Task: estimate the r2SCAN+rVV10 result for the etch step (*O)SiF3 + ClF3(g) → *OClF2 + SiF4(g) (ClF3 breaking the last Si-O back bond; once the site has reacted with 2 HF) on single-silanol-terminated (101) surface of α-cristobalite SiO₂ with a hydroxyl density of 4.9 nm⁻² (1.63 nm² cell).
Answer: highest occupied level of the slab (before the step, relative to vacuum) -8.26 eV, lowest unoccupied level of the slab (before the step, relative to vacuum) -1.62 eV, highest occupied level of the slab (after the step, with any gaseous product gone, relative to vacuum) -8.41 eV and lowest unoccupied level of the slab (after the step, with any gaseous product gone, relative to vacuum) -4.93 eV

Task: estimate the r2SCAN+rVV10 result for the etch step (*Si)3CH + NF2(g) → (*Si)3C• + NHF2(g) (NF2• taking H) on 4H-SiC(000-1), with one H on each top C atom (0.98 nm² cell) (remark: on the hexagonally stacked one of this polytype's two terraces).
Answer: highest occupied level of the slab (after the step, with any gaseous product gone, relative to vacuum) -4.19 eV, lowest unoccupied level of the slab (after the step, with any gaseous product gone, relative to vacuum) -3.00 eV and change in the cell's outward dipole (after the step, with any gaseous product gone, from the surface before the step) -0.06 e Å

Task: estimate the r2SCAN+rVV10 result for the etch step (*Ge)SiCl3 + HF(g) + H2O(g) → *GeH + H2O(g) + SiCl3F(g) (HF breaking the last Si-Ge back bond, with H2O as the proton's relay) on H-terminated Ge(111) (one H per surface Ge atom) (1.25 nm² cell) (remark: its k-points omit Γ, so the gap may be too wide).
Answer: highest occupied level of the slab (before the step, relative to vacuum) -4.97 eV, lowest unoccupied level of the slab (before the step, relative to vacuum) -3.48 eV, highest occupied level of the slab (after the step, with any gaseous product gone, relative to vacuum) -4.69 eV and lowest unoccupied level of the slab (after the step, with any gaseous product gone, relative to vacuum) -3.20 eV

Task: estimate the r2SCAN+rVV10 result for the reaction OH* + tBuOH → OtBu* + H2O (surface group's replacement) on hydroxylated monoclinic HfO₂(1̄11), with 2.3 terminal OH and 2.3 bridging OH per nm² (1.31 nm² cell).
Answer: highest occupied level of the slab (after the step, with any gaseous product gone, relative to vacuum) -6.12 eV, lowest unoccupied level of the slab (after the step, with any gaseous product gone, relative to vacuum) -2.03 eV and change in the cell's outward dipole (after the step, with any gaseous product gone, from the surface before the step) 0.10 e Å